Computed values

Task: estimate the r2SCAN result for Mn2NbSn [#225] (element: Sn).
Answer: mean screening shift of the Sn 3d5/2 core level 0.30 eV